DFT results

We ran GGA-PBEsol on Co2RuSi4Zr in Pm, No. 6 (at 8 GPa) and found that its lattice constant a is 4.341 Å, its lattice constant b is 3.918 Å, its lattice constant c is 5.975 Å, its density is 6.905 g/cm³, its mean distance to the nearest neighbour is 2.312 Å and its mean distance from the Ru site to its 6 nearest neighbours is 2.522 Å.
We ran r²SCAN on Mg2Zn3O5 in Cm (-1.5% biaxial strain in the (001) plane) and found that its energy relative to the unstrained cell is 2.538 meV/atom and its mean in-plane stress, positive in tension is -2.224 GPa.
When ZnGa2GeO6 in P-6m2 is calculated with GGA-PBEsol, the volume is 11 Å³ per atom.
We ran DFT-LDA on TaNbV2O10 in Pm and found that its hole mass (harmonic mean over directions) is 2.230 m_e.
We ran MACE-MPA-0 (machine-learned potential) on MgZn5O6 in R3 and found that its elastic constant C44 is 36.47 GPa.
We ran GGA-PBE on AlGdO3 in R-3c, No. 167 (+3% uniaxial strain along [1-100]) (remark: doubtful: the cells may differ in a second way, such as a distortion that only some of them made, so their differences needn't come from the stated change) and found that its hole mass (harmonic mean over directions) is 1.945 m_e, its energy relative to the unstrained cell is 7.512 meV/atom and its uniaxial stress, positive in tension is 7.903 GPa.
We ran HSE03 on SeTeW in P-3m1, No. 164 and found that its calculated band gap is 0.9 eV.
When KNbO6Sb2 in P4mm, No. 99 is calculated with GW (G0W0 from PBE), the calculated smallest direct gap is 1.957 eV.
We ran SevenNet-0 (machine-learned potential) on TiWO5 in Amm2 and found that its volume is 13 Å³ per atom.
We ran GGA-PBEsol on Hf3N4O6Ti3 in Cm, No. 8 and found that its hole mass (harmonic mean over directions) is 1.532 m_e.
When C2Ge5Pb in P3m1, No. 156 is calculated with rev-vdW-DF2, the volume is 21 Å³ per atom.
When N5Ta3 in Imm2, No. 44 (-3% biaxial strain in the (001) plane) is calculated with HSE06@PBE, the calculated smallest direct gap is 2.594 eV.